Computed values

1. hexagonal Sc₂Co₃Pt (P6₃/mmc, No. 194), neutral missing Sc atom (v_Sc), 36-atom supercell: DFT (r2SCAN) mean density of states in a window of roughly ±0.4 eV centred on E_F 0.713 states/eV per atom, spin polarisation near the Fermi level -40.12 %, total spin magnetic moment of the cell 21.42 μ_B, maximum site-projected spin moment 1.603 μ_B